Within SevenNet-0 (machine-learned potential), rhombohedral ordered Ba0.8Sr0.2Te [R-3m] is found to have a lowest optical phonon at the zone centre (negative if imaginary) of 27.42 cm⁻¹.
Within B1WC, orthorhombic Hg2MgTe3 [Imm2] is found to have a computed band gap of 0.9 eV.
Within HSE06 hybrid DFT, orthorhombic BeZnS2 [Pmn21] is found to have a computed band gap of 3.9 eV.
Within OFR2, W2Mo2Te3S3Se2 [Pm] (remark: doubtful: it includes the strain energy of another functional's geometry) is found to have an energy of mixing from WMoS3Se and WMoTe3Se in the R3m structure of -0.287 meV/atom.
Within HSE06 hybrid DFT, β-Ge3N4 [P63/m] (+2.4% [1-100]/[11-20] shear strain) is found to have a computed smallest direct gap of 3.749 eV.
trigonal ordered AlP0.5As0.5 [P3m1] (biaxially strained by +1.2% in the (0001) plane) was studied in r2SCAN meta-GGA, where its computed band gap equals 2.1 eV.
tetragonal MnZnSi [P4/nmm] was studied in HSE06 hybrid DFT (remark: not the ground state; doubtful: the cell isn't fully relaxed), where its density of states within about 0.2 eV of the Fermi level equals 0.305 states/eV per atom, its spin polarisation near the Fermi level equals -27.46 % and its largest spin moment on one atom equals 3.969 μB.
Within r2SCAN meta-GGA, K2NaAs [F-43m] is found to have a mean electron mass of 0.15 electron masses.
orthorhombic Mo2TiSi3 [Amm2] (+1.5% strain applied along the [010] axis) was studied in MACE-MPA-0 (machine-learned potential) (remark: without LO-TO splitting), where its top optical phonon equals 356 cm⁻¹.
Zn4SSe3 [P3m1] was studied in RS-DDH, where its computed smallest direct gap equals 2.655 eV.
Within r²SCAN+SOC, tetragonal Y4Ir3Pd [P4/mmm] is found to have an energy of formation of -0.9 eV per atom.
Within PBEsol+SOC, tetragonal ZnCu5 [P4/mmm] is found to have a density of states within about 0.2 eV of the Fermi level of 0.301 states/eV per atom.
Ga2AlPN2 [P3m1] was studied in HSE06 hybrid DFT, where its density of states within about 0.2 eV of the Fermi level equals 0.036 states/eV per atom.
Ca3MgO4 [Cmmm] (+0.8% uniaxial strain along [001]) was studied in BEEF-vdW, where its volume equals 13 Å³ per atom.
IrCu7 [Fm-3m] was studied in PET-OMat-S (machine-learned potential), where its bulk modulus equals 166 GPa.
AgNa2BiBr6 [R3] was studied in GGA-PBEsol, where its lowest optical phonon at the zone centre (negative if imaginary) equals 40.02 cm⁻¹, its mean electronic relative permittivity equals 4.819, its long-wavelength refractive index (mean over directions) equals 2.195 and its birefringence (extraordinary less ordinary index) equals 0.057.